First-principles data

BeLiVO4 (beryllium lithium vanadium oxide) (I-4) / SevenNet-l3i5 (machine-learned potential) / stiffness matrix element C44: 40.31 GPa / VRH Poisson's ratio: 0.229 / longitudinal sound velocity v_l (polycrystalline): 6.045 km/s / S-wave velocity of the polycrystalline material: 3.586 km/s / θ_D from the mean sound velocity: 521.5 K
YNiBi (P63/mmc) / HSE06 hybrid DFT / stiffness matrix element C44: 41.20 GPa / VRH Poisson's ratio: 0.340 / longitudinal sound velocity v_l (polycrystalline): 3.765 km/s / S-wave velocity of the polycrystalline material: 1.855 km/s / θ_D from the mean sound velocity: 221.4 K
RuPtP (ruthenium platinum phosphide) (F-43m) / r2SCAN meta-GGA / stiffness matrix element C44: 54.77 GPa / VRH Poisson's ratio: 0.334 / longitudinal sound velocity v_l (polycrystalline): 5.518 km/s / S-wave velocity of the polycrystalline material: 2.758 km/s / θ_D from the mean sound velocity: 378.4 K
PdAlSn (F-43m) / HSE06 hybrid DFT / stiffness matrix element C44: 37.76 GPa / VRH Poisson's ratio: 0.359 / longitudinal sound velocity v_l (polycrystalline): 4.600 km/s / S-wave velocity of the polycrystalline material: 2.155 km/s / θ_D from the mean sound velocity: 268.7 K
La-Zr-Zn compound LaZrZn6 (P-6m2) / MACE-MPA-0 (machine-learned potential) / stiffness matrix element C44: 29.39 GPa / VRH Poisson's ratio: 0.357 / longitudinal sound velocity v_l (polycrystalline): 3.741 km/s / S-wave velocity of the polycrystalline material: 1.763 km/s / θ_D from the mean sound velocity: 222.5 K
Zn8S6SeTe (R3m) / DFT (PBEsol) / stiffness matrix element C44: 26.94 GPa / VRH Poisson's ratio: 0.306 / longitudinal sound velocity v_l (polycrystalline): 4.953 km/s / S-wave velocity of the polycrystalline material: 2.620 km/s / θ_D from the mean sound velocity: 318.1 K
CsRb2ScP2O8 (P-3m1) / SevenNet-l3i5 (machine-learned potential) / stiffness matrix element C44: 23.14 GPa / VRH Poisson's ratio: 0.284 / longitudinal sound velocity v_l (polycrystalline): 4.941 km/s / S-wave velocity of the polycrystalline material: 2.713 km/s / θ_D from the mean sound velocity: 356.5 K
Ca4AsS2Cl (I4/mmm) / PET-MAD-S 1.6 (machine-learned potential) / stiffness matrix element C44: 26.69 GPa / VRH Poisson's ratio: 0.219 / longitudinal sound velocity v_l (polycrystalline): 5.718 km/s / S-wave velocity of the polycrystalline material: 3.430 km/s / θ_D from the mean sound velocity: 389.3 K
YPdAu4 (R3m) / PET-MAD-S 1.6 (machine-learned potential) / stiffness matrix element C44: 42.81 GPa / VRH Poisson's ratio: 0.348 / longitudinal sound velocity v_l (polycrystalline): 3.663 km/s / S-wave velocity of the polycrystalline material: 1.767 km/s / θ_D from the mean sound velocity: 221.4 K
Ti-Mo-Ru compound Ti2MoRu (Fm-3m) / r2SCAN meta-GGA / stiffness matrix element C44: 48.81 GPa / VRH Poisson's ratio: 0.355 / longitudinal sound velocity v_l (polycrystalline): 6.017 km/s / S-wave velocity of the polycrystalline material: 2.851 km/s / θ_D from the mean sound velocity: 386.9 K
Rh2CuAl4 (P4/mmm) / PET-MAD-S 1.6 (machine-learned potential) / stiffness matrix element C44: 66.33 GPa / VRH Poisson's ratio: 0.338 / longitudinal sound velocity v_l (polycrystalline): 5.790 km/s / S-wave velocity of the polycrystalline material: 2.864 km/s / θ_D from the mean sound velocity: 391.8 K
Ti-Pd-Pt compound TiPdPt (P63/mmc) / PET-OMAD-S (machine-learned potential) / stiffness matrix element C44: 39.49 GPa / VRH Poisson's ratio: 0.363 / longitudinal sound velocity v_l (polycrystalline): 4.690 km/s / S-wave velocity of the polycrystalline material: 2.173 km/s / θ_D from the mean sound velocity: 295.2 K
Au-Ni-Zn compound AuNi2Zn (I-4m2) / MACE-MPA-0 (machine-learned potential) / stiffness matrix element C44: 67.20 GPa / VRH Poisson's ratio: 0.355 / longitudinal sound velocity v_l (polycrystalline): 4.235 km/s / S-wave velocity of the polycrystalline material: 2.006 km/s / θ_D from the mean sound velocity: 284.0 K
BaCaAs2 (P-6m2) / SG4 / stiffness matrix element C44: 29.15 GPa / VRH Poisson's ratio: 0.261 / longitudinal sound velocity v_l (polycrystalline): 4.102 km/s / S-wave velocity of the polycrystalline material: 2.332 km/s / θ_D from the mean sound velocity: 247.4 K
MoV2C2 (R-3m) / PET-MAD-S 1.6 (machine-learned potential) / stiffness matrix element C44: 126.2 GPa / VRH Poisson's ratio: 0.232 / longitudinal sound velocity v_l (polycrystalline): 8.102 km/s / S-wave velocity of the polycrystalline material: 4.784 km/s / θ_D from the mean sound velocity: 718.9 K
Al5N2P3 (R3m) / PET-OMat-S (machine-learned potential) / stiffness matrix element C44: 45.47 GPa / VRH Poisson's ratio: 0.281 / Vickers hardness H_V from an empirical formula: 7.797 GPa / longitudinal sound velocity v_l (polycrystalline): 8.082 km/s / S-wave velocity of the polycrystalline material: 4.464 km/s / θ_D from the mean sound velocity: 582.9 K
AgTi2As3 (silver titanium arsenide) (P-4m2) / PET-OMat-S (machine-learned potential) / stiffness matrix element C44: 9.99 GPa / VRH Poisson's ratio: 0.380
ZrAuZn4 (P6/mmm) / PET-MAD-S 1.6 (machine-learned potential) / stiffness matrix element C44: 41.16 GPa / VRH Poisson's ratio: 0.309 / longitudinal sound velocity v_l (polycrystalline): 4.265 km/s / S-wave velocity of the polycrystalline material: 2.242 km/s / θ_D from the mean sound velocity: 297.3 K
Ti4InO2S (P-6m2) / SevenNet-l3i5 (machine-learned potential) / stiffness matrix element C44: 57.45 GPa / VRH Poisson's ratio: 0.364 / longitudinal sound velocity v_l (polycrystalline): 6.348 km/s / S-wave velocity of the polycrystalline material: 2.936 km/s / θ_D from the mean sound velocity: 414.1 K
Cr-Mn-Sn compound Cr3MnSn2 (P4mm) / MACE-MPA-0 (machine-learned potential) / stiffness matrix element C44: 65.95 GPa / VRH Poisson's ratio: 0.235 / longitudinal sound velocity v_l (polycrystalline): 4.070 km/s / S-wave velocity of the polycrystalline material: 2.396 km/s / θ_D from the mean sound velocity: 321.5 K
Ru-Cu-Al compound RuCuAl2 (Fm-3m) / DFT (PBEsol) / stiffness matrix element C44: 112.2 GPa / VRH Poisson's ratio: 0.356
MgHgZn2S4 (magnesium mercury zinc sulfide) (I-42m) / PET-OMat-S+D3(BJ) (machine-learned potential) / stiffness matrix element C44: 31.35 GPa / VRH Poisson's ratio: 0.345 / longitudinal sound velocity v_l (polycrystalline): 4.554 km/s / S-wave velocity of the polycrystalline material: 2.215 km/s / θ_D from the mean sound velocity: 266.1 K
CdHg2Zn2Se5 (cadmium mercury zinc selenide) (I-4m2) / PET-OMat-S (machine-learned potential) / stiffness matrix element C44: 26.14 GPa / VRH Poisson's ratio: 0.325 / longitudinal sound velocity v_l (polycrystalline): 3.394 km/s / S-wave velocity of the polycrystalline material: 1.727 km/s / θ_D from the mean sound velocity: 190.6 K
Al2SnS (aluminum tin sulfide) (I-42d) / PET-OMAD-S (machine-learned potential) / stiffness matrix element C44: 28.45 GPa / VRH Poisson's ratio: 0.318 / longitudinal sound velocity v_l (polycrystalline): 4.895 km/s / S-wave velocity of the polycrystalline material: 2.531 km/s / θ_D from the mean sound velocity: 290.5 K